amorphous indium zinc oxide with an atomic In:Zn ratio of 5:1, O atom (bonded to 4 In; 3.09 Å from the defect) at interstitial H (charge -1; as a hydroxyl; nearest metals In at 2.5 Å, In at 2.6 Å, In at 2.6 Å, In at 2.8 Å and In at 2.9 Å) / LAK on r²SCAN geometries (remark: such values missed their lab check; a learned potential made the glass; it may ionize in a larger cell; metals trap two of the electrons, and in HSE06 such forms are almost never as stable as charge +1) / quadrupole coupling C_Q of ¹⁷O: 2.80 MHz
amorphous Al$_{2}$O$_{3}$ on the ($\bar{2}$01) surface of β-Ga$_{2}$O$_{3}$, O atom (bonded to 3 Ga at 1.86 to 1.96 Å; 3.0 Å from the defect's centre; 3.1 Å into the β-Ga2O3 from the interface) at an O vacancy (charge 0; 3.1 Å into the β-Ga2O3 from the interface) in a stack / r²SCAN ΔSCF on HSE06 geometries (remark: atoms' shifts narrowly missed their lab check; one small model of the interface; the glass has partly ordered) / core-level O 1s binding-energy shift (relative to the mean line inside the β-Ga2O3 without the defect): -0.28 eV
AlSb (F-43m) with Cd on 6.25% of the Al sites (1.1×10²¹ cm⁻³), periodic array of neutral dopants, at the undoped r2SCAN+rVV10 lattice, no spin-orbit coupling / HSE06 on r²SCAN geometries (remark: not checked against measurements) / dopant scattering potential for holes (rms matrix element times cell volume, between states 0.72 Å⁻¹ apart and 0.22 eV from the band edge): 120 eV Å³
reaction Ni(iPr-amd)* → Ni(CH3CH(CH2)NC(CH3)NCH(CH3)CH3)* + H* on Ni/Si-terminated NiSi(010) (axes b < a < c), iPr-amd: N,N'-diisopropylacetamidinate / harmonic transition-state theory on r²SCAN+rVV10//rev-vdW-DF2 (remark: the same calculation in rev-vdW-DF2 missed its lab check on barriers; the barrier may be too low, as DFT didn't follow the whole path) / log10 of the forward rate constant in s⁻¹ (200 °C): 0.1 / log10 of the forward rate constant in s⁻¹ (300 °C): 2.1 / log10 of the forward rate constant in s⁻¹ (400 °C): 3.6 / log10 of the backward rate constant in s⁻¹ (300 °C, per site at unit coverages): -5.0
WS$_{2}$ (2H polytype, P63/mmc) containing 7.7×10²⁰ Ru atoms per cm³ on 4.17% of its W lattice sites, bulk van der Waals crystal, ordered neutral dopants, lattice fixed at undoped-host r2SCAN+rVV10 values, mm2 (C2v) site, without spin-orbit coupling / r²SCAN on r²SCAN+rVV10 geometries (remark: not checked against measurements; another form is close in energy, and other methods may prefer it) / shift of the conduction band edge on doping (aligned at the host's cores): 0.012 eV / spectral weight kept by the conduction band edge: 78 % / share of the conduction band edge on Ru: 2.9 %
a-Ga$_{2}$O$_{3}$, Ga atom (bonded to 4 O at 1.81 to 1.87 Å), sample 8, generated by quenching, no defect introduced / r2SCAN (remark: such values missed their lab check; a learned potential made the glass) / quadrupole coupling C_Q of ⁷¹Ga: 15.7 MHz / field-gradient asymmetry η: 0.37
initially bare TiN(100), then modified (added F: 1.4 per nm²), recoil ejection of TiF from the surface, kick along the outward normal to the group TiF as a whole, which has 5 Ti-N bonds to the surface and whose Ti lies 1.83 Å below the highest atom, 0.71 nm² cell at 0 K / RPBE on r²SCAN geometries (remark: not checked against measurements) / frozen-atom removal energy (to take neutral TiF far away with every atom frozen): 7.50 eV
diamond-cubic germanium (space group Fd$\bar{3}$m), As substitutional next to a B substitutional, at the measured lattice, charge 0, C3v symmetry, local vibrational mode: the 2nd highest of 2 / r2SCAN / harmonic wavenumber: 468 cm-1 / harmonic wavenumber (64-site cell, one k-point): 449 cm-1 / harmonic wavenumber (¹⁰B in place of ¹¹B at the defect's B): 490 cm-1